{"compound": "4-formula-unit SrTiO3 perovskite supercell with 1 Zr substituted for Ti", "system": "coherently strained (110) film, biaxial ε_∥ = +2%, P1 symmetry, referred to pseudocubic axes with b ≥ a", "method": "DFT (PBEsol)", "remark": "not checked against measurements; for one orientation of the dopants; omits the quantum motion that keeps real SrTiO3 non-polar; includes local shifts around the defects", "mean Ti polar displacement along the a axis [Å]": 0.065, "mean polar off-centring of titanium along the b axis [Å]": 0.074, "mean polar displacement Δ_Ti along c [Å]": 0.112}
{"compound": "gaseous trimethoxy(phenyl)silane (SiPh(OMe)3)", "system": "C atom (bonded to H and 2 C; C-C 1.39 Å; the higher in binding energy of 2 such), isolated-molecule calculation", "method": "r2SCAN on r2SCAN+rVV10 geometries", "ground-state partial charge on C from Bader analysis [e]": -0.01, "net Bader charge of the core-ionized carbon atom, core-hole charge included [e]": -1.23}